First-principles data

KLiTaNbO₆ in R3 | PBEsol (remark: doubtful: the cell and its end members may not have kept one structure) | energy of mixing from KLiTa2O6 and KLiNb2O6 in the R3 structure: 0.058 meV/atom